DFT results

Cs2Ag4BrCl5 in Amm2 | PBEsol | mixing enthalpy with respect to Cmcm CsAg2Br3 and Cmcm CsAg2Cl3: -1.091 meV per atom